LDA predicts that 1L MgBr₂ on 1L HfSe₂ with parallel alignment and AbC-AbC stacking order (atomic planes listed from the bottom, A/B/C for anions, layers strained to share one in-plane unit cell) (remark: not checked against measurements) has an interlayer separation measured between the facing planes of atoms of 3.044 Å, an electrostatic potential jump from the vacuum below to the vacuum above of 158.7 mV, a rigid-layer shear mode frequency of 15.7 1/cm and an interlayer breathing mode frequency in the rigid-layer approximation of 30.8 1/cm.

r2SCAN-D4/SMD//B3LYP-D4 predicts that the breaking of the Si-Ge bond in a cluster model of SiGe, SiH₂(OH)-GeH₃, by HF with H₃O⁺ participation in the aqueous phase (3 additional explicit water molecules, 1 M preassociated etchant, associative pathway) (remark: this method missed its lab check; the change with temperature is unreliable; ωB97M-V's barriers for Ge and SiGe are far above those from measured etch rates) has a base-10 logarithm of the per-bond Eyring rate in s⁻¹ at 80 °C and a pre-associated etchant concentration of 1 mol L⁻¹ of -1.0.

r2SCAN on HSE06 geometries gives the Li_Al–Li_Al complex in wurtzite aluminum nitride (charge -1, spin 1/2, about C1 symmetry, nucleus: Al with 4 N at 1.85 to 1.95 Å, 1.95 Å from the atom with the most spin) (remark: the ground state is unsure; the isotropic part lacks core polarization) an a_iso(²⁷Al) of -10.6 MHz and an axial part b of the aluminum-27 hyperfine interaction (A∥ = A_iso + 2b) of 1.78 MHz.

r2SCAN gives Brᵢ in tungsten carbide (P6̄m2) (lowest-energy site, Br kicks out C and occupies its site, Br coordinated by 6 W and 9 C, host C displaced off-lattice) (remark: rough, from a coarse k-mesh) a V_rel of 20.4 Å³.

HSE06 gives the Va_Si–Liᵢ complex in diamond cubic silicon (Fd3̄m) (charge +1, spin 1, about C3v symmetry, nucleus: Si with 3 Si at 2.32 to 2.35 Å and 1 Li at 2.48 Å, with the most spin, mean of 3 alike) a spin-up minus spin-down electron count in the atom's Voronoi cell of 0.373 electrons, a site-projected net spin of s character (PAW sphere) of 0.013 electrons, a PAW-sphere p spin population of the atom of 0.150 electrons and a Nd↑ − Nd↓ in the atom's PAW sphere of 0.001 electrons.

LDA gives SrHfO₃ perovskite with 1 W on Hf sites and 1 strontium vacancy per 8 f.u. (most favorable arrangement found, cell and ions relaxed, space group P1, pseudo-cubic axes with a ≤ b ≤ c, monodomain fixed-strain response at 0 K) (remark: not checked against measurements; the cell is polar, so this may be a frozen ferroelectric's response) an effective dielectric constant along the a axis over a ±1 MV/cm field range of 37.5, an a-axis polarisation induced by a field of 1 MV/cm in the less polarisable sense of 3.16 μC/cm2, a dielectric energy density under 1 MV/cm applied in the less polarizable sense along a of 1.55 J/cm³, a change in a-axis polarization from 0 to 1 MV/cm for the field polarity with the larger response of 3.31 μC/cm2 and a capacitive energy density at an a-axis electric field of 1 MV/cm with the softer polarity of 1.66 J/cm³.

RPBE on rescaled r2SCAN geometries gives one N atom captured by the Si monovacancy in cobalt monosilicide (P2₁3) (N neighboring 3 Co, incl. Si vacancy formation, μ_N from NH₃ with H₂ as product, μ_Si from pure Si) (remark: not checked against measurements) an E_sol (no ZPE) of 4.79 eV and an E_sol incl. r2SCAN ZPE of 4.38 eV.

rev-vdW-DF2 predicts that interfacial Mn in the Ru(0001)/two-layer graphene coincidence supercell (one solute in every 0.82 nm², 13:16 surface cells coincident, 13.9° twist, graphene lattice strained by -1% and -1%) (remark: the same calculation in r2SCAN missed its lab check; an idealized interface, with no sites tried inside the graphene) has a Rice-Wang change in work of separation per solute atom, solute on the Ru fracture surface (negative if embrittling) of 0.10 eV.

r2SCAN+rVV10 gives the band of the Mo-O stretch of O bonded to La and Mo (one mode per cell) at the reacting site after the step O-H* + MoO2Cl2 → O-MoO2Cl* + HCl on hydroxylated hexagonal La₂O₃(0001) at a coverage of 10.0 OH per nm² (cell area 1.2 nm²) (remark: not checked against measurements; one of several forms of this termination; the product may have lower forms) an IR intensity per cell from the dynamic dipole normal to the surface of 35 km/mol.

PBEsol on HSE06 geometries gives the Li_Ga–O_N complex in hexagonal gallium nitride (charge +1, spin 1, about C1 symmetry, nucleus: Ga with 4 N at 1.93 to 1.95 Å, 1.95 Å from the atom with the most spin, the 3rd highest in isotropic coupling's size of 3 such) an e²qQ/h for ⁶⁹Ga of 8.79 MHz and a spin-up minus spin-down electron count in the atom's Voronoi cell of 0.001 electrons.

LAK on r2SCAN geometries gives an O atom (bonded to 2 Ga and 1 Zn; 3.01 Å from the defect) at an O vacancy holding one H (charge +1; as H on metal; the missing O was bonded to 1 In, 1 Ga and 2 Zn; nearest metals In at 2.0 Å, Zn at 2.1 Å, Zn at 2.3 Å, Ga at 2.5 Å and In at 3.6 Å) in non-crystalline In–Ga–Zn oxide with [In]:[Ga]:[Zn] = 3:2:1 (remark: such values missed their lab check; a learned potential made the glass; includes a lasting rearrangement of the glass) a ¹⁷O QCC (C_Q) of 5.61 MHz.

r2SCAN+rVV10 gives an isolated Pd adatom on a 1T-PtSe₂ monolayer (adsorption only, no surface reaction) (remark: this method missed its lab check) a −E_ads, relative to the free atom (positive for stable adsorption) of 2.71 eV.

ωB97M-V/SMD//B3LYP-D4 predicts that Al–O bond cleavage by HBr in the aluminum silicate cluster model Al(OH)₂(H₂O)-OSi(OH)₃ in aqueous solution (3 more waters included explicitly, 1 mol dm⁻³ etchant with its components already associated, metal first takes up the new ligand) (remark: this method missed its lab check; the metal has fewer neighbors than in many solids, so may react far more easily than its film; the metal may hold too few waters; ωB97M-V's barriers on metals are below measured ones; forms with a further bridge, which can be much lower, were left out) has a Gibbs free energy of activation ΔG‡ at 25 °C for the greatest climb from the reactants or any previously reached minimum of 67.4 kJ/mol and a base-10 logarithm of the per-bond Eyring rate in s⁻¹ at 25 °C and a pre-associated etchant concentration of 1 mol L⁻¹ of 1.0.

HISS gives Se on O's site in bixbyite In2O3 (Ia-3) (net spin 0 μB at charge +2 and 1 μB at charge +1) (remark: one charge is never the lowest (negative U); this method missed its lab check) a (2+/+) defect level above the top of the valence band of 2.59 eV and a (2+/+) defect level below the bottom of the conduction band of 0.95 eV.

RPBE on rescaled PBEsol geometries gives adsorbed Cl* on the (111) facet of cobalt (Fm3̄m) (stepped (332) slab, no reconstruction, step type: B (close-packed, triangular microfacet), terrace width: 11.3 Å, coverage: 1 Cl per 7.3 Å of step, site: fcc hollow at step, Co coordination: 2 edge + 1 terrace) an atomic magnetic moment of chlorine of 0.1 Bohr magnetons.

r2SCAN with a full core hole gives an O atom (neighbours Zn at 1.95 Å (which has 4 O), Zn at 1.96 Å (4 O), Zn at 1.96 Å (4 O), In at 2.39 Å (6 O)) in non-crystalline In–Ga–Zn oxide with [In]:[Ga]:[Zn] = 2:1:3 (quenched sample no. 3, free of defects, convolved with a 1 eV broadening function, energies calibrated on the observed peak of ZnO) (remark: such values missed their lab check; a learned potential made the glass) an onset energy of the oxygen K-edge NEXAFS spectrum at the 0.25 Mb level of 531.70 eV, a centre of gravity of the oxygen K-edge X-ray absorption spectrum over 528–548 eV of 538.48 eV, a X-ray absorption peak energy Ep (O K edge, 1st of 4 peaks) of 533.5 eV, an O K-edge XAS peak position (peak 2 of 4) of 534.9 eV, an O K-edge XANES peak position (peak 3 of 4) of 537.7 eV and an E_peak (O K-edge XAS, peak 4 of 4) of 545.9 eV.